First-principles data

r2SCAN with spin–orbit coupling predicts that holes in Rb2H7P3O9 in P-1 (remark: The holes are so heavy that they may hop rather than move in bands, which the calculation assumes) has a S (300 K, doping 1e+18 cm⁻³) of 759 uV/K, a S (300 K, doping 1e+19 cm⁻³) of 561 uV/K, a S (300 K, doping 1e+20 cm⁻³) of 362 uV/K and a S (300 K, doping 1e+21 cm⁻³) of 162 uV/K.
r2SCAN with spin–orbit coupling predicts that holes in KCuZrS3 in Cmcm (remark: The undoped crystal's own electrons and holes change the coefficient by 10 μV/K or more up to 10¹⁹ per cm³ at 900 K, and the second set's often at heavier doping and lower temperature too. Those values hang on the gap, and on giving electrons and holes the same relaxation time. r2SCAN usually makes a gap too narrow. HSE06 gives these bands a gap of 1.49 eV) has a S (300 K, doping 1e+18 cm⁻³) of 529 uV/K, a S (300 K, doping 1e+19 cm⁻³) of 332 uV/K, a S (300 K, doping 1e+20 cm⁻³) of 144 uV/K and a S (300 K, doping 1e+21 cm⁻³) of 24 uV/K.
r2SCAN with spin–orbit coupling gives n-type carriers in RbCd4As3 in R-3m (remark: The undoped crystal's own electrons and holes change the coefficient by 10 μV/K or more up to 10¹⁹ per cm³ at 300 K, up to 10¹⁹ at 600 K and up to 10¹⁹ at 900 K, and the second set's often at heavier doping and lower temperature too. Those values hang on the gap, and on giving electrons and holes the same relaxation time. r2SCAN usually makes a gap too narrow) a S (300 K, doping 1e+18 cm⁻³) of -103 uV/K, a S (300 K, doping 1e+19 cm⁻³) of -121 uV/K and a S (300 K, doping 1e+20 cm⁻³) of -19 uV/K.
r2SCAN with spin–orbit coupling gives n-type carriers in La3Zn2Sb3O14 in R-3m a S (300 K, doping 1e+18 cm⁻³) of -370 uV/K, a S (300 K, doping 1e+19 cm⁻³) of -183 uV/K and a S (300 K, doping 1e+20 cm⁻³) of -54 uV/K.
HSE06 with spin–orbit coupling predicts that n-type carriers in antimony trisulfide (Sb2S3) in P21/c has a S (300 K, doping 1e+18 cm⁻³) of -473 uV/K, a S (300 K, doping 1e+19 cm⁻³) of -280 uV/K, a S (300 K, doping 1e+20 cm⁻³) of -118 uV/K and a S (300 K, doping 1e+21 cm⁻³) of -52 uV/K.
HSE06 with spin–orbit coupling predicts that n-type carriers in ScSiTe3 in P-31m has a S (300 K, doping 1e+18 cm⁻³) of -531 uV/K, a S (300 K, doping 1e+19 cm⁻³) of -335 uV/K, a S (300 K, doping 1e+20 cm⁻³) of -159 uV/K and a S (300 K, doping 1e+21 cm⁻³) of -44 uV/K.
r2SCAN with spin–orbit coupling predicts that n-type carriers in TlNdSe2 in R-3m has a S (300 K, doping 1e+18 cm⁻³) of -617 uV/K, a S (300 K, doping 1e+19 cm⁻³) of -419 uV/K, a S (300 K, doping 1e+20 cm⁻³) of -229 uV/K and a S (300 K, doping 1e+21 cm⁻³) of -73 uV/K.
r2SCAN with spin–orbit coupling gives holes in Si2BAs in I-42d (remark: The undoped crystal's own electrons and holes change the coefficient by 10 μV/K or more up to 10¹⁸ per cm³ at 300 K, up to 10¹⁹ at 600 K and up to 10²⁰ at 900 K, and the second set's often at heavier doping and lower temperature too. Those values hang on the gap, and on giving electrons and holes the same relaxation time. r2SCAN usually makes a gap too narrow. HSE06 gives these bands a gap of 0.58 eV) a S (300 K, doping 1e+18 cm⁻³) of 417 uV/K, a S (300 K, doping 1e+19 cm⁻³) of 264 uV/K, a S (300 K, doping 1e+20 cm⁻³) of 122 uV/K and a S (300 K, doping 1e+21 cm⁻³) of 41 uV/K.
r2SCAN with spin–orbit coupling gives holes in ThB2O5 in C2/c a S (300 K, doping 1e+18 cm⁻³) of 692 uV/K, a S (300 K, doping 1e+19 cm⁻³) of 495 uV/K, a S (300 K, doping 1e+20 cm⁻³) of 301 uV/K and a S (300 K, doping 1e+21 cm⁻³) of 134 uV/K.
HSE06 with spin–orbit coupling predicts that n-type carriers in monoclinic SrBiO3 has a S (300 K, doping 1e+18 cm⁻³) of -366 uV/K, a S (300 K, doping 1e+19 cm⁻³) of -181 uV/K, a S (300 K, doping 1e+20 cm⁻³) of -71 uV/K and a S (300 K, doping 1e+21 cm⁻³) of -33 uV/K.
r2SCAN with spin–orbit coupling predicts that holes in BiCuSF2 in Cmcm has a S (300 K, doping 1e+18 cm⁻³) of 575 uV/K, a S (300 K, doping 1e+19 cm⁻³) of 381 uV/K, a S (300 K, doping 1e+20 cm⁻³) of 216 uV/K and a S (300 K, doping 1e+21 cm⁻³) of 101 uV/K.
HSE06 with spin–orbit coupling predicts that n-type carriers in Cu3ScS3 in R-3 has a S (300 K, doping 1e+18 cm⁻³) of -615 uV/K, a S (300 K, doping 1e+19 cm⁻³) of -418 uV/K, a S (300 K, doping 1e+20 cm⁻³) of -226 uV/K and a S (300 K, doping 1e+21 cm⁻³) of -73 uV/K.
HSE06 with spin–orbit coupling predicts that holes in Cd5ZnO6 in C2/m has a S (300 K, doping 1e+18 cm⁻³) of 736 uV/K, a S (300 K, doping 1e+19 cm⁻³) of 538 uV/K, a S (300 K, doping 1e+20 cm⁻³) of 344 uV/K and a S (300 K, doping 1e+21 cm⁻³) of 166 uV/K.
HSE06 with spin–orbit coupling predicts that n-type carriers in ScTiSbO6 in P-31c has a S (300 K, doping 1e+18 cm⁻³) of -664 uV/K, a S (300 K, doping 1e+19 cm⁻³) of -466 uV/K, a S (300 K, doping 1e+20 cm⁻³) of -274 uV/K and a S (300 K, doping 1e+21 cm⁻³) of -124 uV/K.
r2SCAN with spin–orbit coupling predicts that n-type carriers in CdIn4As4S in R3m (remark: The undoped crystal's own electrons and holes change the coefficient by 10 μV/K or more up to 10¹⁸ per cm³ at 600 K and up to 10¹⁸ at 900 K, and the second set's often at heavier doping and lower temperature too. Those values hang on the gap, and on giving electrons and holes the same relaxation time. r2SCAN usually makes a gap too narrow. HSE06 gives these bands a gap of 0.39 eV) has a S (300 K, doping 1e+18 cm⁻³) of -95 uV/K and a S (300 K, doping 1e+19 cm⁻³) of -37 uV/K.
HSE06 with spin–orbit coupling gives holes in Bi2MgSe4 in R-3m a S (300 K, doping 1e+18 cm⁻³) of 360 uV/K, a S (300 K, doping 1e+19 cm⁻³) of 180 uV/K, a S (300 K, doping 1e+20 cm⁻³) of 71 uV/K and a S (300 K, doping 1e+21 cm⁻³) of 18 uV/K.